[PBEsol] Cu2MgGeTe4 (I-42m): shear modulus (Hill average) = 19.53 GPa, Young's modulus (Hill average) = 52.01 GPa, elastic constant C11 = 68.71 GPa, elastic constant C12 = 44.84 GPa, elastic constant C13 = 42.79 GPa, elastic constant C33 = 66.13 GPa